First-principles data

Task: estimate the LAK result for rhombohedral Hf2Nb2VC5 (R3m, No. 160).
Answer: density of states within about 0.2 eV of the Fermi level 0.325 states/eV per atom

Q: What does PBEsol give for tetragonal MoTiN2 (P4/mmm, No. 123)?
A: The density of states within about 0.2 eV of the Fermi level is 0.571 states/eV per atom and the mean Fermi velocity is 5.614 10⁵ m/s.

Q: What does r²SCAN give for Pt2GeSi (Pmma) (-2% biaxial strain in the (001) plane)?
A: The density of states within about 0.2 eV of the Fermi level is 0.148 states/eV per atom and the mean in-plane stress, positive in tension is -5.579 GPa.

Task: estimate the PBE result for L11 NiCu (R-3m) (remark: doubtful).
Answer: density of states within about 0.2 eV of the Fermi level 0.881 states/eV per atom, spin polarisation near the Fermi level -23.04 % and largest spin moment on one atom 0.168 μB